DFT results

* Ru(Me-amd)2(CO)2 adsorbed on Al-terminated RuAl(100) precovered with 2.5 CH3 per nm², 1.61 nm² cell, Me-amd: N,N'-dimethylacetamidinate: RPBE//rev-vdW-DF2 (remark: the same calculation in rev-vdW-DF2 missed its lab check on clean surfaces) adsorption energy E_ads (negative = bound) -0.24 eV, change in adsorption energy relative to the clean surface (positive = weaker binding) -0.17 eV